Computed values

formula, system, functional, remark, activation energy for reaction out of the adsorbed state from the Arrhenius equation at 250 °C [eV], "lg(k/s⁻¹) for the reaction starting from the adsorbed state, 250 °C", "log k_b (base 10, backward reaction, s⁻¹) at 250 °C", "E_a,des of the gaseous product at 250 °C (Arrhenius) [eV]", log10 of the desorption rate constant of the gaseous product in s⁻¹ at 250 °C, log10 of the fraction of impinging molecules that react at 250 °C
a-SiO2 (4.1 OH/nm²), "reaction O-H* + AlMe3 → O-AlMe2* + CH4 (AlMe3 = trimethylaluminium) at a full inhibitor layer of acetic acid (bound by AcOH + OH* → C2H3O2* + H2O; 3.4 per nm²), less one molecule per cell,, supercell area 1.45 nm², p_gas = 10 Pa", transition-state theory on rev-vdW-DF2//r2SCAN+rVV10, not checked against measurements; one patch of a glass that a learned potential made; the slab has a lower form; with estimated vibrations, 0.60, 7.3, -5.4, 0.01, 12.8, -2.3